{"formula": "lone B ad-atom on Nb(110)", "xc": "r2SCAN+rVV10", "remark": "the adatom is metastable, as it's lower once it enters or rearranges the surface", "distance to the nearest Nb atom (at its lowest site) [Å]": 2.13, "height above the clean surface's outermost atom (at its lowest site) [Å]": 0.43, "Bader charge (at its lowest site) [e]": -1.34, "magnitude of its Hirshfeld spin moment (at its lowest site) [μB]": 0.00}